Simulation summary

Formula; Symmetry; Case; Theory; Result
RuIr2; #71; -; r2SCAN meta-GGA; electron-phonon resistivity at 300 K 7 micro-ohm cm
GdNbO4; #15; -; r²SCAN+rVV10; formation energy -3.5 eV/atom
O3-NaScO2; R-3m; neutral O vacancy, O-rich; r2SCAN meta-GGA; formation energy E_f 7.2 eV
Sr2CdBi2; Cmc21; -; r²SCAN+rVV10; mean atomic volume 35 Å³/atom